tetragonal GaNaFr₂Cl₅F [I4mm] was studied in DFT (PBEsol) (remark: doubtful: the cell and its end members may not have kept one structure), where its ΔH_mix relative to Fr₂NaGaF₆ (Fm3̄m) and Fr₂NaGaCl₆ (Fm3̄m) equals 12.78 meV per atom.
tetragonal GaNaFr₂ClF₅ [I4mm] was studied in r2SCANh (remark: doubtful: it includes the strain energy of another functional's geometry), where its ΔH_mix relative to Fr₂NaGaF₆ (Fm3̄m) and Fr₂NaGaCl₆ (Fm3̄m) equals 51.80 meV per atom.